Computed values

Formula & Symmetry & Case & Functional & Bulk modulus B [GPa] \\
\hline
Ta2V2GeSi & P4mm & - & SevenNet-0 (machine-learned potential) & 178 \\
FrZnAs (francium zinc arsenide) & No. 187 & - & vdW-DF-cx & 33 \\
Ta-Ti-Ir compound TaTiIr10 & No. 47 & 1 + 1 superlattice & SevenNet-0 (machine-learned potential) & 313 \\
Zr2Mn2GaGeC2 & No. 156 & 2 + 2 superlattice & PET-OMat-S (machine-learned potential) & 137 \\
Ti-Cr-W-Mn compound Ti2CrWMn2 & No. 99 & 1 + 1 superlattice & HSE06 & 230 \\
Cs2TeSeS4 & P1 & - & r2SCAN & 15 \\
Ti2Ni2SiGe & No. 11 & 2 + 2 superlattice & PET-OMat-S (machine-learned potential) & 160 \\
Ni-Cu-Au compound Ni4CuAu & No. 164 & 1 + 1 superlattice & EAM (force field) & 136 \\
TaWN (tantalum tungsten nitride) & No. 129 & - & PET-OMat-S (machine-learned potential) & 317 \\
Hf-Zr-Al compound HfZrAl3 & No. 9 & 2 + 2 superlattice & MACE-MPA-0 (machine-learned potential) & 120 \\
CdTiGa2 & P4/mmm & - & MACE-MPA-0 (machine-learned potential) & 97 \\
TlAgS (thallium silver sulfide) & No. 129 & - & PET-OMat-S (machine-learned potential) & 25 \\